With DFT-r2SCAN, we obtain for Ca2LaPtGe2 in Pnma an E$_{form}$ of -0.9 eV atom⁻¹.